Simulation summary

At the r²SCAN level, KSc₂₂C₁₇ (potassium scandium carbide) in P-1 shows a volume of 15.7 Å³ per atom.

According to r2SCAN+rVV10, K2CuAlP2 in P-4m2 has a volume of 21.1 Å³ per atom.